SrNbSbO₆ [P312]
functional: LMBJ
remark: doubtful
hole effective mass (harmonic mean over directions): 4.544 m_e